hybrid DFT (HSE06) predicts that Rh on Ga's site in wurtzite GaN (P63mc) (charge -1, spin 3/2, about C3v symmetry, nucleus: Ga with 4 N at 1.95 to 1.97 Å, 5.16 Å from the atom with the most spin) (remark: the isotropic part lacks core polarization) has a principal value of A(⁶⁹Ga) closest to zero of -1.49 MHz, a middle principal value of A(⁶⁹Ga) by magnitude of -2.07 MHz and a gallium-69 hyperfine parameter along the principal axis of strongest coupling of -2.07 MHz.